Computed values

DFT (PBEsol) run on cubic NbSrO3, -3% uniaxial strain along [001] finished: theoretical density = 5.953 g/cm3, avg. NN distance r_NN = 2.150 Å, shortest Sr–X distance (X in the first shell) = 2.808 Å, longest Sr bond length in the first coordination shell = 2.860 Å, mean lateral strain ε_lat = 0.647 %
DFT (PBEsol) run on Sr2MgWS6 (I4/m) finished: theoretical density = 4.472 g/cm3, avg. NN distance r_NN = 2.503 Å, a = 6.528 Å, lattice parameter c = 10.04 Å, mean distance d_avg of the 2 nearest atoms from the S site = 2.441 Å